Within r2SCAN+rVV10, Al single atom on defective free-standing 1H-MoS<sub>2</sub> monolayer with a four-atom vacancy (1 Mo + 3 neighbouring S) cut from the upper side (remark: this method missed its lab check) is found to have an E<sub>b</sub> at the lowest-energy site, relative to the free atom (positive = bound) of 4.72 eV, a lowest-energy-site energy with respect to bulk aluminum of -0.99 eV and a most favourable site energy, adatom on the perfect sheet taken as zero of -3.15 eV.
single Mo atom on S-deficient freestanding monolayer 1H-TaS<sub>2</sub>, one S atom removed from the top surface was studied in RPBE on rev-vdW-DF2 geometries (remark: the same calculation in r2SCAN+rVV10 missed its lab check), where its E<sub>b</sub> at the lowest-energy site, relative to the free atom (positive = bound) equals 3.91 eV, its energy at the penetration transition state, referenced to the free atom equals -1.62 eV, its most favourable site energy, adatom on the perfect sheet taken as zero equals -0.06 eV and its transition-state energy of through-layer migration, adatom on the pristine layer as reference equals 2.23 eV.
Sn (single atom) / free-standing pristine hexagonal SiO<sub>2</sub> bilayer was studied in HSE06+rVV10 on r2SCAN+rVV10 geometries (remark: the same calculation in r2SCAN+rVV10 missed its lab check), where its E<sub>b</sub> at the lowest-energy site, relative to the free atom (positive = bound) equals 0.28 eV and its energy at the penetration transition state, referenced to the free atom equals 1.43 eV.
Within RPBE on r2SCAN+rVV10 geometries, one Ga atom on free-standing monolayer 1H-MoSe2 with two Se vacancies, one in each face and as close as they can be (remark: the same calculation in r2SCAN+rVV10 missed its lab check) is found to have an E<sub>b</sub> at the lowest-energy site, relative to the free atom (positive = bound) of 1.70 eV, an energy at the penetration transition state, referenced to the free atom of 0.90 eV, a most favourable site energy, adatom on the perfect sheet taken as zero of -1.12 eV and a transition-state energy of through-layer migration, adatom on the pristine layer as reference of 1.48 eV.
Within r2SCAN+rVV10, single-atom Co on a suspended graphene monolayer with a 21.8° misorientation tilt grain boundary built from pentagons and heptagons (remark: this method missed its lab check) is found to have an E<sub>b</sub> at the lowest-energy site, relative to the free atom (positive = bound) of 1.15 eV, an energy at the penetration transition state, referenced to the free atom of 2.77 eV, a lowest-energy-site energy with respect to bulk cobalt of 3.74 eV, an energy of the penetration transition state referenced to bulk Co of 7.67 eV, a most favourable site energy, adatom on the perfect sheet taken as zero of -0.33 eV and a transition-state energy of through-layer migration, adatom on the pristine layer as reference of 3.60 eV.
Within HSE06+rVV10 on r2SCAN+rVV10 geometries, Fe adatom on freestanding h-BN monolayer with one B vacancy and 3 O substituents on its rim (remark: the same calculation in r2SCAN+rVV10 missed its lab check) is found to have an E<sub>b</sub> at the lowest-energy site, relative to the free atom (positive = bound) of 0.32 eV, an energy at the penetration transition state, referenced to the free atom of 2.35 eV, a most favourable site energy, adatom on the perfect sheet taken as zero of -0.33 eV and a transition-state energy of through-layer migration, adatom on the pristine layer as reference of 2.35 eV.
one Ir atom on free-standing pristine monolayer 1H-NbS2 was studied in rev-vdW-DF2 (remark: the same calculation in r2SCAN+rVV10 missed its lab check), where its E<sub>b</sub> at the lowest-energy site, relative to the free atom (positive = bound) equals 6.87 eV, its energy at the penetration transition state, referenced to the free atom equals -3.95 eV, its lowest-energy-site energy with respect to bulk iridium equals 0.84 eV and its energy of the penetration transition state referenced to bulk Ir equals 3.76 eV.
Within rev-vdW-DF2 on r2SCAN+rVV10 geometries, one S atom on free-standing graphene with a single C vacancy (remark: barely checked against measurements) is found to have an E<sub>b</sub> (most stable site, vs. free atom, positive when bound) of 7.16 eV.
one Ti atom on free-standing pristine monolayer 1H-WSe<sub>2</sub>, at 6% biaxial tension was studied in RPBE on r2SCAN+rVV10 geometries (remark: the same calculation in r2SCAN+rVV10 missed its lab check), where its E<sub>b</sub> at the lowest-energy site, relative to the free atom (positive = bound) equals 3.96 eV.
Within rev-vdW-DF2 on r2SCAN+rVV10 geometries, single V atom on free-standing ML 1H-MoS<sub>2</sub> with one empty S column (remark: the same calculation in r2SCAN+rVV10 missed its lab check) is found to have an E<sub>b</sub> at the lowest-energy site, relative to the free atom (positive = bound) of 4.11 eV, an energy at the penetration transition state, referenced to the free atom of -1.78 eV, a most favourable site energy, adatom on the perfect sheet taken as zero of -1.46 eV and a transition-state energy of through-layer migration, adatom on the pristine layer as reference of 0.88 eV.
isolated Li atom on defective free-standing ML 1T-HfS<sub>2</sub> (one V_S, upper S sublayer) was studied in RPBE on r2SCAN+rVV10 geometries (remark: the same calculation in r2SCAN+rVV10 missed its lab check; a site away from the opening is lower), where its E<sub>b</sub> at the lowest-energy site, relative to the free atom (positive = bound) equals 2.35 eV and its most favourable site energy, adatom on the perfect sheet taken as zero equals 0.25 eV.
W single atom + 2 V_S2 (adjacent columns) in free-standing 1H-WS<sub>2</sub> monolayer was studied in RPBE on r2SCAN+rVV10 geometries (remark: the same calculation in r2SCAN+rVV10 missed its lab check), where its E<sub>b</sub> at the lowest-energy site, relative to the free atom (positive = bound) equals 4.92 eV, its energy at the penetration transition state, referenced to the free atom equals -2.69 eV, its most favourable site energy, adatom on the perfect sheet taken as zero equals -4.11 eV and its transition-state energy of through-layer migration, adatom on the pristine layer as reference equals -1.87 eV.
Re adatom on free-standing single-layer 1H-MoS<sub>2</sub> with a 21.8° tilt boundary of 5- and 7-fold rings containing Mo-Mo bonds was studied in rev-vdW-DF2 on r2SCAN+rVV10 geometries (remark: the same calculation in r2SCAN+rVV10 missed its lab check; a second code binds it more weakly), where its E<sub>b</sub> at the lowest-energy site, relative to the free atom (positive = bound) equals 6.28 eV.
Within r2SCAN+rVV10, one Co atom on defect-free freestanding single-layer 1H-MoSe<sub>2</sub> (remark: this method missed its lab check) is found to have an E<sub>b</sub> at the lowest-energy site, relative to the free atom (positive = bound) of 2.00 eV, an energy at the penetration transition state, referenced to the free atom of -1.19 eV, a lowest-energy-site energy with respect to bulk cobalt of 2.89 eV and an energy of the penetration transition state referenced to bulk Co of 3.70 eV.
one W atom on free-standing pristine graphene was studied in rev-vdW-DF2 on r2SCAN+rVV10 geometries (remark: the same calculation in r2SCAN+rVV10 missed its lab check), where its E<sub>b</sub> at the lowest-energy site, relative to the free atom (positive = bound) equals 0.68 eV and its energy at the penetration transition state, referenced to the free atom equals 4.34 eV.
Within HSE06+rVV10 on r2SCAN+rVV10 geometries, K single atom + 2 V_Se2 (adjacent columns) in free-standing 1H-WSe<sub>2</sub> monolayer (remark: the same calculation in r2SCAN+rVV10 missed its lab check) is found to have an E<sub>b</sub> at the lowest-energy site, relative to the free atom (positive = bound) of 2.79 eV, an energy at the penetration transition state, referenced to the free atom of -0.87 eV, a most favourable site energy, adatom on the perfect sheet taken as zero of -1.64 eV and a transition-state energy of through-layer migration, adatom on the pristine layer as reference of 0.27 eV.
isolated Rh atom on defective free-standing ML 1T-PtS<sub>2</sub> (one V_S, upper S sublayer) was studied in r2SCAN+rVV10 (remark: this method missed its lab check), where its E<sub>b</sub> at the lowest-energy site, relative to the free atom (positive = bound) equals 4.82 eV, its energy at the penetration transition state, referenced to the free atom equals -2.08 eV, its lowest-energy-site energy with respect to bulk rhodium equals 0.97 eV, its energy of the penetration transition state referenced to bulk Rh equals 3.71 eV, its most favourable site energy, adatom on the perfect sheet taken as zero equals -1.81 eV and its transition-state energy of through-layer migration, adatom on the pristine layer as reference equals 0.92 eV.
one Ag atom on free-standing monolayer 1H-TaS2 with one S vacancy in the upper face was studied in rev-vdW-DF2 (remark: the same calculation in r2SCAN+rVV10 missed its lab check), where its E<sub>b</sub> at the lowest-energy site, relative to the free atom (positive = bound) equals 2.55 eV, its energy at the penetration transition state, referenced to the free atom equals 1.30 eV, its lowest-energy-site energy with respect to bulk silver equals 0.21 eV, its energy of the penetration transition state referenced to bulk Ag equals 4.06 eV, its most favourable site energy, adatom on the perfect sheet taken as zero equals -0.53 eV and its transition-state energy of through-layer migration, adatom on the pristine layer as reference equals 3.33 eV.
Within r2SCAN+rVV10, a single Ir atom on free-standing graphene with a single C vacancy (biaxial tension, 4%) (remark: this method missed its lab check) is found to have an E<sub>b</sub> at the lowest-energy site, relative to the free atom (positive = bound) of 10.23 eV, an energy at the penetration transition state, referenced to the free atom of -8.59 eV, a lowest-energy-site energy with respect to bulk iridium of -2.64 eV, an energy of the penetration transition state referenced to bulk Ir of -1.01 eV, a most favourable site energy, adatom on the perfect sheet taken as zero of -8.67 eV and a transition-state energy of through-layer migration, adatom on the pristine layer as reference of -7.03 eV.
one Ta atom on free-standing monolayer 1H-MoSe2 with two Se vacancies, one in each face and as close as they can be was studied in rev-vdW-DF2 on r2SCAN+rVV10 geometries (remark: the same calculation in r2SCAN+rVV10 missed its lab check), where its E<sub>b</sub> at the lowest-energy site, relative to the free atom (positive = bound) equals 6.54 eV, its energy at the penetration transition state, referenced to the free atom equals -4.51 eV, its most favourable site energy, adatom on the perfect sheet taken as zero equals -4.21 eV and its transition-state energy of through-layer migration, adatom on the pristine layer as reference equals -2.17 eV.
Li single atom on defective free-standing 1H-MoSe<sub>2</sub> monolayer with a four-atom vacancy (1 Mo + 3 neighbouring Se) cut from the upper side was studied in RPBE on r2SCAN+rVV10 geometries (remark: the same calculation in r2SCAN+rVV10 missed its lab check), where its E<sub>b</sub> at the lowest-energy site, relative to the free atom (positive = bound) equals 2.39 eV, its energy at the penetration transition state, referenced to the free atom equals -2.20 eV, its most favourable site energy, adatom on the perfect sheet taken as zero equals -1.31 eV and its transition-state energy of through-layer migration, adatom on the pristine layer as reference equals -1.11 eV.
single-atom Mn on a suspended graphene monolayer with a 21.8° misorientation tilt grain boundary built from pentagons and heptagons was studied in r2SCAN+rVV10 (remark: this method missed its lab check), where its E<sub>b</sub> at the lowest-energy site, relative to the free atom (positive = bound) equals 1.01 eV, its energy at the penetration transition state, referenced to the free atom equals 4.18 eV, its lowest-energy-site energy with respect to bulk manganese equals 2.45 eV, its energy of the penetration transition state referenced to bulk Mn equals 7.63 eV, its most favourable site energy, adatom on the perfect sheet taken as zero equals -0.60 eV and its transition-state energy of through-layer migration, adatom on the pristine layer as reference equals 4.59 eV.
Within rev-vdW-DF2 on r2SCAN+rVV10 geometries, one Ca atom on suspended single-layer 1H-WSe<sub>2</sub> with two vertically aligned Se vacancies, one per face (remark: the same calculation in r2SCAN+rVV10 missed its lab check) is found to have an E<sub>b</sub> at the lowest-energy site, relative to the free atom (positive = bound) of 2.70 eV, an energy at the penetration transition state, referenced to the free atom of 1.75 eV, a most favourable site energy, adatom on the perfect sheet taken as zero of -2.05 eV and a transition-state energy of through-layer migration, adatom on the pristine layer as reference of 2.39 eV.
Within r2SCAN+rVV10, isolated Pt atom on defective free-standing ML 1T-TiS<sub>2</sub> (one V_S, upper S sublayer) (remark: this method missed its lab check) is found to have an E<sub>b</sub> at the lowest-energy site, relative to the free atom (positive = bound) of 5.44 eV, an energy at the penetration transition state, referenced to the free atom of -3.45 eV, a lowest-energy-site energy with respect to bulk platinum of 0.67 eV, an energy of the penetration transition state referenced to bulk Pt of 2.66 eV, a most favourable site energy, adatom on the perfect sheet taken as zero of -0.75 eV and a transition-state energy of through-layer migration, adatom on the pristine layer as reference of 1.24 eV.
Within HSE06+rVV10 on r2SCAN+rVV10 geometries, single Cu atom on freestanding monolayer 1H-WS<sub>2</sub> with a V_W defect (remark: the same calculation in r2SCAN+rVV10 missed its lab check) is found to have an E<sub>b</sub> at the lowest-energy site, relative to the free atom (positive = bound) of 4.92 eV, an energy at the penetration transition state, referenced to the free atom of -4.85 eV, a most favourable site energy, adatom on the perfect sheet taken as zero of -3.96 eV and a transition-state energy of through-layer migration, adatom on the pristine layer as reference of -3.89 eV.
Within rev-vdW-DF2, one Zn atom on defect-free freestanding single-layer 1H-TaS<sub>2</sub> (remark: the same calculation in r2SCAN+rVV10 missed its lab check) is found to have an E<sub>b</sub> at the lowest-energy site, relative to the free atom (positive = bound) of 0.79 eV, an energy at the penetration transition state, referenced to the free atom of 2.71 eV, a lowest-energy-site energy with respect to bulk zinc of 0.32 eV and an energy of the penetration transition state referenced to bulk Zn of 3.81 eV.
a single selenium atom on a suspended single-layer 1H-WS<sub>2</sub> membrane with one sulfur atom missing from its upper side was studied in rev-vdW-DF2 on r2SCAN+rVV10 geometries (remark: barely checked against measurements), where its E<sub>b</sub> (most stable site, vs. free atom, positive when bound) equals 5.37 eV.
one Sr atom on defect-free freestanding single-layer 1H-MoTe<sub>2</sub> was studied in HSE06+rVV10 on r2SCAN+rVV10 geometries (remark: the same calculation in r2SCAN+rVV10 missed its lab check), where its E<sub>b</sub> at the lowest-energy site, relative to the free atom (positive = bound) equals 1.49 eV and its energy at the penetration transition state, referenced to the free atom equals 1.11 eV.
single Mn adatom on freestanding single-layer h-BN with an B-centred tetravacancy (central B and its three neighbours removed) was studied in HSE06+rVV10 on r2SCAN+rVV10 geometries (remark: the same calculation in r2SCAN+rVV10 missed its lab check), where its E<sub>b</sub> at the lowest-energy site, relative to the free atom (positive = bound) equals 0.79 eV and its most favourable site energy, adatom on the perfect sheet taken as zero equals -0.61 eV.
one Fe atom on free-standing monolayer 1H-MoS2 with O in place of one S of the upper face was studied in HSE06+rVV10 on r2SCAN+rVV10 geometries (remark: the same calculation in r2SCAN+rVV10 missed its lab check), where its E<sub>b</sub> at the lowest-energy site, relative to the free atom (positive = bound) equals 1.06 eV, its energy at the penetration transition state, referenced to the free atom equals 1.74 eV, its most favourable site energy, adatom on the perfect sheet taken as zero equals -0.02 eV and its transition-state energy of through-layer migration, adatom on the pristine layer as reference equals 2.78 eV.
Within rev-vdW-DF2 on r2SCAN+rVV10 geometries, one Pd atom on free-standing monolayer 1H-WSe2 with one Se vacancy in the upper face (remark: the same calculation in r2SCAN+rVV10 missed its lab check) is found to have an E<sub>b</sub> at the lowest-energy site, relative to the free atom (positive = bound) of 4.28 eV, an energy at the penetration transition state, referenced to the free atom of 0.82 eV, a most favourable site energy, adatom on the perfect sheet taken as zero of -2.32 eV and a transition-state energy of through-layer migration, adatom on the pristine layer as reference of 2.78 eV.
Within RPBE on r2SCAN+rVV10 geometries, one Cu atom on free-standing monolayer 1H-MoS2 with two neighbouring S vacancies in the upper face (remark: the same calculation in r2SCAN+rVV10 missed its lab check) is found to have an E<sub>b</sub> at the lowest-energy site, relative to the free atom (positive = bound) of 2.32 eV, an energy at the penetration transition state, referenced to the free atom of 1.66 eV, a most favourable site energy, adatom on the perfect sheet taken as zero of -1.54 eV and a transition-state energy of through-layer migration, adatom on the pristine layer as reference of 2.44 eV.